DFT results

H in an interstitial position in rhombohedral CsBiF6 (caesium hexafluorobismuthate) (#148) was studied in hybrid DFT (HSE06), where its transition level ε(+1/0) measured from the VBM equals 3.58 eV, its transition level ε(+1/0) measured down from the CBM equals 1.82 eV, its transition level ε(0/-1) measured from the VBM equals 4.59 eV and its transition level ε(0/-1) measured down from the CBM equals 0.80 eV. Within hybrid DFT (HSE06), a Mg substitutional on Sc in orthorhombic SrCuScSe2S (#63) is found to have a transition level ε(0/-1) measured from the VBM of 0.02 eV and a transition level ε(0/-1) measured down from the CBM of 1.59 eV. A Ca interstitial in orthorhombic CaSe2O5 (calcium pyroselenite) (#61) was studied in r2SCAN with HSE06 band edges (remark: further charges may be stable), where its transition level ε(+2/+1) measured from the VBM equals 2.14 eV, its transition level ε(+2/+1) measured down from the CBM equals 2.76 eV, its transition level ε(+1/0) measured from the VBM equals 2.58 eV and its transition level ε(+1/0) measured down from the CBM equals 2.32 eV. H in an interstitial position in monoclinic LaAg3P2S8 (#15) was studied in r2SCAN with HSE06 band edges, where its transition level ε(+1/-1) measured from the VBM equals 1.75 eV and its transition level ε(+1/-1) measured down from the CBM equals 1.29 eV. Within hybrid DFT (HSE06), a Se antisite on the Al site in monoclinic Al4SnSe7 (#7) is found to have a transition level ε(+3/+2) measured from the VBM of 0.25 eV, a transition level ε(+3/+2) measured down from the CBM of 2.96 eV, a transition level ε(+2/+1) measured from the VBM of 0.36 eV, a transition level ε(+2/+1) measured down from the CBM of 2.85 eV, a transition level ε(+1/0) measured from the VBM of 0.91 eV and a transition level ε(+1/0) measured down from the CBM of 2.30 eV. Within DD-RSH-CAM, H in an interstitial position in monoclinic Pb3GeO5 (#4) is found to have a transition level ε(+1/-1) measured from the VBM of 3.34 eV and a transition level ε(+1/-1) measured down from the CBM of 0.62 eV. A complex of a C substitutional on N and a Li substitutional on Al in wurtzite aluminium nitride was studied in PBE0 (remark: C_N–Li_Al(+5) can rearrange into a lower defect; C_N–Li_Al(+5) may not be converged; C_N–Li_Al(+4) can rearrange into a lower defect; C_N–Li_Al(+4) may not be converged; C_N–Li_Al can rearrange into a lower defect), where its transition level ε(+5/+4) measured from the VBM equals 0.74 eV. Si vacancy in BeZnSi2As4 (I-4) (site 2b at 0 0 0.5) was studied in hybrid DFT (HSE06) (remark: further charges may be stable), where its transition level ε(+2/+1) measured from the VBM equals 0.16 eV, its transition level ε(+2/+1) measured down from the CBM equals 1.60 eV, its transition level ε(+1/0) measured from the VBM equals 0.30 eV, its transition level ε(+1/0) measured down from the CBM equals 1.46 eV, its transition level ε(0/-3) measured from the VBM equals 1.46 eV and its transition level ε(0/-3) measured down from the CBM equals 0.31 eV. Within r2SCAN with HSE06 band edges, a Sb substitutional on Sn in tetragonal Mg2SnSiP4 (#82) is found to have a transition level ε(+1/0) measured from the VBM of 1.70 eV, a transition level ε(+1/0) measured down from the CBM of 0.65 eV, a transition level ε(0/-1) measured from the VBM of 2.10 eV and a transition level ε(0/-1) measured down from the CBM of 0.24 eV. An Ag antisite on the Hg site in wurtzite-stannite Ag2HgSnSe4 was studied in r2SCAN+rVV10 with HSE06 band edges, where its transition level ε(0/-1) measured from the VBM equals 0.07 eV and its transition level ε(0/-1) measured down from the CBM equals 0.37 eV. An O interstitial in trigonal Ge3SiO8 (#154) was studied in r2SCAN with HSE06 band edges, where its transition level ε(+2/+1) measured from the VBM equals 1.48 eV, its transition level ε(+2/+1) measured down from the CBM equals 4.38 eV, its transition level ε(+1/0) measured from the VBM equals 1.66 eV, its transition level ε(+1/0) measured down from the CBM equals 4.19 eV, its transition level ε(0/-1) measured from the VBM equals 3.36 eV and its transition level ε(0/-1) measured down from the CBM equals 2.50 eV. A complex of a Sr substitutional on Zr and a Ta substitutional on Zr in m-zirconium oxide was studied in hybrid DFT (HSE06) (remark: the host may rearrange around Sr_Zr–Ta_Zr(+1)), where its transition level ε(+1/-1) measured from the VBM equals 1.06 eV and its transition level ε(+1/-1) measured down from the CBM equals 4.14 eV. Within hybrid DFT (HSE06), a complex of a C substitutional on O and an O vacancy in alpha-quartz silicon(IV) oxide (remark: C_O–v_O(-1) has rearranged away from the named sites; C_O–v_O(-2) has rearranged away from the named sites) is found to have a transition level ε(-1/-2) measured from the VBM of 6.26 eV and a transition level ε(-1/-2) measured down from the CBM of 1.53 eV. Within hybrid DFT (HSE06), a Ga vacancy in tetragonal ZnGa2S4 (zinc gallium sulfide) (#111) (remark: further charges may be stable) is found to have a transition level ε(+1/-1) measured from the VBM of 1.57 eV, a transition level ε(+1/-1) measured down from the CBM of 1.60 eV, a transition level ε(-1/-3) measured from the VBM of 2.32 eV and a transition level ε(-1/-3) measured down from the CBM of 0.86 eV. F on S's site in stannite Cu2ZnSiS4 (I-42m) was studied in r2SCAN with HSE06 band edges, where its transition level ε(+1/-1) measured from the VBM equals 1.73 eV and its transition level ε(+1/-1) measured down from the CBM equals 0.81 eV. A complex of a C substitutional on Al and a F substitutional on O in α-aluminium oxide was studied in DFT (r2SCAN) (remark: C_Al–F_O can rearrange into a lower defect), where its transition level ε(+3/+2) measured from the VBM equals -0.37 eV, its transition level ε(+2/+1) measured from the VBM equals 3.44 eV and its transition level ε(+1/0) measured from the VBM equals 3.97 eV. A F substitutional on O in monoclinic P2Te2O9 (#9) (4a (0.07, 0.09, 0.17)) was studied in hybrid DFT (HSE06) (remark: further charges may be stable), where its transition level ε(+1/0) measured from the VBM equals 3.87 eV, its transition level ε(+1/0) measured down from the CBM equals 1.20 eV, its transition level ε(0/-1) measured from the VBM equals 4.00 eV and its transition level ε(0/-1) measured down from the CBM equals 1.07 eV. Within r2SCAN+rVV10 with HSE06 band edges, a F substitutional on Se in orthorhombic Ba2AsSe3Br (#62) (Wyckoff position 8d at (0.21, 0.0, 0.42)) is found to have a transition level ε(+1/0) measured from the VBM of 0.92 eV, a transition level ε(+1/0) measured down from the CBM of 1.67 eV, a transition level ε(0/-1) measured from the VBM of 1.51 eV and a transition level ε(0/-1) measured down from the CBM of 1.08 eV. Within r2SCAN with HSE06 band edges, Cu vacancy in Cu2ZnSiSe2S2 (C2) is found to have a transition level ε(0/-1) measured from the VBM of 0.11 eV and a transition level ε(0/-1) measured down from the CBM of 1.95 eV. Within r2SCAN with HSE06 band edges, Li on Ca's site in Ca2Ge3O8 (C2/m) (remark: further charges may be stable) is found to have a transition level ε(0/-1) measured from the VBM of 1.58 eV and a transition level ε(0/-1) measured down from the CBM of 3.48 eV. Within r2SCAN with HSE06 band edges, an O vacancy in rhombohedral LaSb5O12 (#166) (Wyckoff site 18h, x = 0.13, y = 0.87, z = 0.72) (remark: further charges may be stable) is found to have a transition level ε(+2/0) measured from the VBM of 1.87 eV, a transition level ε(+2/0) measured down from the CBM of 2.83 eV, a transition level ε(0/-1) measured from the VBM of 3.88 eV, a transition level ε(0/-1) measured down from the CBM of 0.82 eV, a transition level ε(-1/-2) measured from the VBM of 4.46 eV and a transition level ε(-1/-2) measured down from the CBM of 0.24 eV. Within hybrid DFT (HSE06), a Cl substitutional on O in cristobalite-type boron arsenate is found to have a transition level ε(+1/-1) measured from the VBM of 4.29 eV and a transition level ε(+1/-1) measured down from the CBM of 2.57 eV. Within r2SCAN with HSE06 band edges, O vacancy in MgAl2TiO6 (R3) (site 9b at 0.06 0.7 0.28) (remark: further charges may be stable) is found to have a transition level ε(+2/+1) measured from the VBM of 3.43 eV, a transition level ε(+2/+1) measured down from the CBM of 1.81 eV, a transition level ε(+1/0) measured from the VBM of 4.01 eV and a transition level ε(+1/0) measured down from the CBM of 1.23 eV. An O vacancy in trigonal BaGe4O9 (barium tetragermanate) (#150) (on the 6g position, fractional coordinates 0.25, 0.51, 0.33) was studied in DD-RSH-CAM (remark: further charges may be stable; The perfect crystal gains by a distortion that a defect or a carrier set off in another calculation, so it is probably unstable at 0 K, and these numbers are for the undistorted form), where its transition level ε(+2/0) measured from the VBM equals 4.38 eV and its transition level ε(+2/0) measured down from the CBM equals 3.12 eV. Li on Cd's site in AgCd2InS4 (I-42m) was studied in hybrid DFT (HSE06), where its transition level ε(0/-1) measured from the VBM equals 0.10 eV and its transition level ε(0/-1) measured down from the CBM equals 1.66 eV. Within hybrid DFT (HSE06), a B vacancy in monoclinic SrB2S4 (#14) (Wyck. 4e, frac. coords [0.47, 0.58, 0.57]) is found to have a transition level ε(-1/-3) measured from the VBM of 2.29 eV and a transition level ε(-1/-3) measured down from the CBM of 1.53 eV. Within r2SCAN with HSE06 band edges, a Fe substitutional on Si in 4H-carborundum (Wyckoff site 2b, x = 1/3, y = 2/3, z = 0.25) is found to have a transition level ε(-1/-2) measured from the VBM of 3.13 eV and a transition level ε(-1/-2) measured down from the CBM of 0.01 eV. Within DD-RSH-CAM, a Se vacancy in tetragonal AgAl3As2Se2 (#115) is found to have a transition level ε(+2/0) measured from the VBM of 0.67 eV, a transition level ε(+2/0) measured down from the CBM of 1.77 eV, a transition level ε(0/-1) measured from the VBM of 1.41 eV, a transition level ε(0/-1) measured down from the CBM of 1.04 eV, a transition level ε(-1/-2) measured from the VBM of 2.04 eV and a transition level ε(-1/-2) measured down from the CBM of 0.40 eV. A Si substitutional on P in orthorhombic Cd2GeP4 (#62) (crystallographic site 4c, frac. coords. [0.1, 0.25, 0.42]) was studied in r2SCAN with HSE06 band edges, where its transition level ε(0/-1) measured from the VBM equals 0.04 eV and its transition level ε(0/-1) measured down from the CBM equals 1.22 eV. A P substitutional on Si in tetragonal Ag2CdSiTe4 (#121) was studied in hybrid DFT (HSE06), where its transition level ε(+1/0) measured from the VBM equals 0.64 eV, its transition level ε(+1/0) measured down from the CBM equals 0.47 eV, its transition level ε(0/-1) measured from the VBM equals 1.02 eV and its transition level ε(0/-1) measured down from the CBM equals 0.09 eV. Within r2SCAN with HSE06 band edges, a Cl substitutional on S in orthorhombic perovskite calcium hafnium sulfide (crystallographic site 4c, frac. coords. [0.47, 0.25, 0.62]) is found to have a transition level ε(+1/0) measured from the VBM of 2.33 eV and a transition level ε(+1/0) measured down from the CBM of 0.01 eV. Within DD-RSH-CAM, a Li antisite on the Zn site in monoclinic Li2ZnSnSe4 (#7) is found to have a transition level ε(+1/-1) measured from the VBM of 0.94 eV and a transition level ε(+1/-1) measured down from the CBM of 2.32 eV.